Calculated properties

rock-salt zinc oxide (-0.75% uniaxial strain along [001]) was studied in rigid-ion Morse (force field), where its strain energy per atom equals 0.428 meV per atom and its uniaxial stress σ (positive in tension) equals -2.057 GPa.

FePt₃Mg₂ (P4/mmm, #123) was studied in DFT (PBEsol) (remark: doubtful: the cell is unstable against strain in DFT), where its C11 equals 124.9 GPa, its C12 equals 205.2 GPa, its C13 equals 120.8 GPa, its C33 equals 233.7 GPa and its C44 equals 82.30 GPa.